At the r²SCAN+rVV10 level, zinc blende ZnO co-doped with 4.17% Na and 4.17% In on the cation sites (zero stress, one Zn44Na2In2O48 special quasirandom structure (SQS)) (remark: not checked against measurements) shows an energy relative to the wurtzite phase of 30.2 meV per formula unit.